Computed values

Ca1 Ga1 Ge1 Pd2 [P4/nmm, tetragonal], Ga_i^{0}, 30-atom cell, μi = μi(pure element) by PET-OMat-S (machine-learned potential) -> formation enthalpy 1.50 eV
Na3AlF6 [P21/c], neutral F vacancy (site 1 of 3), 40-atom cell, from the pure elements by HSE06 (remark: doubtful: it includes the strain energy of another functional's geometry) -> formation enthalpy 6.91 eV
Mg1 P2 Pd5 Sr1 [P4/mmm, tetragonal], Mg_P^{0}, 36-atom cell, μi = μi(pure element) by PET-OMat-S (machine-learned potential) -> formation enthalpy 1.19 eV
Ga8TeSe5S2 [P3m1], neutral Se vacancy (site 5 of 5), 48-atom cell, from the pure elements by r2SCAN+rVV10+SOC (remark: doubtful: it includes the strain energy of another functional's geometry) -> formation enthalpy 3.23 eV